DFT results

| compound | space group | case | functional | remark | result | lab value |
|---|---|---|---|---|---|---|
| ordered Hf0.5Zr0.5Si2 | Amm2 | - | DFT (PBE) | - | N(E) within ~0.2 eV of EF 0.235 states/eV per atom | - |
| Al2MgS2Se2 | I4_1md | neutral Se(i) center, 28-atom supercell, elemental reference states | DFT (r2SCAN) | doubtful: it includes the strain energy of another functional's geometry | formation energy E_f 2.33 eV | - |
| Ge2MoSi4W2 | Fmm2 | (100) face, film thickness 6.9 Å | DFT (r2SCAN) | - | N(E) within ~0.2 eV of EF 0.632 states/eV per atom | - |
| cubic perovskite BaO3Ti | - | - | DFT (r2SCAN) | - | orientationally averaged electronic relative permittivity εr,∞ 6.049; long-wavelength refractive index n∞ averaged over polarisation directions 2.459; birefringence (ne − no) 0.000 | refractive index 2.42 (cubic, mean index); BaO3Ti (P4mm): electronic permittivity 5.4; BaO3Ti (phase not stated): size of the birefringence 0.061 (single crystal, at 546 nm, melt-grown, ferroelectric phase) |
| GaInO3 | R3c | neutral In(Ga) center, calculated in a cell of 40 atoms | mBJ | - | theoretical largest energy gap near the Fermi level 3.496 eV; theoretical energy gap between occupied and unoccupied states 3.496 eV | undoped GaInO3 (β-Ga2O3 type, C2/m): band gap 3.3 eV (approximate) |
| zincblende MgSe | - | I(Se) center, 6.25% I-doped | DFT (r2SCAN) | - | a-axis length 5.993 Å; ⟨dNN⟩ (dopant site, 4-fold coordination) 3.002 Å; volumetric strain based on volume per atom 2.791 % | - |
| Mn2SiGe | P21 | (100) surface, 4.6 Å film | DFT (r2SCAN) | - | N(E) within ~0.2 eV of EF 0.522 states/eV per atom; spin polarisation of the electronic states near the Fermi level -12.62 %; largest on-site spin moment 3.217 μB | - |
| Ge | Ia-3 | Al(Ge) center, site fraction 1/32 | DFT (r2SCAN) | - | substitutional energy 0.01 eV | - |
| antiferrodistortive O3SrTi | - | neutral Li(i) center, 40-atom supercell, elemental reference states | AM05 | doubtful: it includes the strain energy of another functional's geometry | formation energy E_f 1.11 eV | - |
| InLi3 | Fm-3m | (110) face, film thickness 7.0 Å | DFT (r2SCAN) | doubtful: it includes the strain energy of another functional's geometry | γ_surf 0.67 J m-2 | - |
| CsKNaAlH6 | F-43m | - | DFT (PBEsol) | - | incompressibility 28 GPa | - |
| C3HfNbTa | Imm2 | (010) face, film thickness 4.5 Å | DFT (PBEsol) | - | electron work function 3.30 eV | - |